Calculated properties

SrPdPtAl5 [Imm2] by r2SCAN => mean Bader basin volume (Sr) 18.9 Å³, mean Bader basin volume (Pd) 34.7 Å³, mean Bader basin volume (Pt) 38.9 Å³, mean Bader basin volume (Al) 11.8 Å³
Ti6MnRh5 [Cmmm] by r2SCAN => mean Bader basin volume (Ti) 9.6 Å³, mean Bader basin volume (Mn) 15.7 Å³, mean Bader basin volume (Rh) 20.0 Å³